Simulation summary

| crystal | case | method | remark | result |
|---|---|---|---|---|
| amorphous In2O3 | one H2O molecule, at one cell's lowest site, centred 2.03 Å from the nearest atom of the undisturbed glass, closest contact H to O 1.31 Å, at rest | r2SCAN+rVV10 | a learned potential made the glass; bonds of the glass change; for the intact gas, which may also react with the glass; the energy may include a settling of the glass | highest harmonic frequency of the guest (host atoms fixed) 2810 cm-1; 2nd highest harmonic normal-mode frequency of the gas species with the glass network fixed 1860 cm-1; harmonic vibrational frequency of the guest's 3rd highest mode with the glass atoms frozen 1460 cm-1; harmonic wavenumber ν̃ of the 4th highest guest mode in a rigid glass matrix 1230 cm-1; harmonic wavenumber ν̃ of the 5th highest guest mode in a rigid glass matrix 1100 cm-1; harmonic wavenumber ν̃ of the 6th highest guest mode in a rigid glass matrix 820 cm-1 |
| TiSi₂O₆ in the amorphous state | one H2O molecule, at one cell's bottleneck, in a ring of 5 Ti, 7 Si and 12 O atoms, centred 1.82 Å from the nearest atom of the undisturbed glass, closest contact H to O 2.02 Å, at the transition state | r2SCAN+rVV10 | a learned potential made the glass; one of the path's saddles is unconfirmed, so the barrier may be too low; a lower path may be missing | harmonic wavenumber ν̃ of the 7th highest guest mode in a rigid glass matrix 230 cm-1; harmonic wavenumber ν̃ of the 8th highest guest mode in a rigid glass matrix 210 cm-1 |
| MgAl₂O₄ in the amorphous state | one H2 molecule, at one cell's bottleneck, in a ring of 4 Al, 1 Mg and 5 O atoms, centred 1.55 Å from the nearest atom of the undisturbed glass, closest contact H to O 1.89 Å, at the transition state | r2SCAN+rVV10 | a learned potential made the glass | highest harmonic frequency of the guest (host atoms fixed) 4340 cm-1; 2nd highest harmonic normal-mode frequency of the gas species with the glass network fixed 1110 cm-1; harmonic vibrational frequency of the guest's 3rd highest mode with the glass atoms frozen 640 cm-1; harmonic wavenumber ν̃ of the 4th highest guest mode in a rigid glass matrix 610 cm-1; harmonic wavenumber ν̃ of the 5th highest guest mode in a rigid glass matrix 460 cm-1 |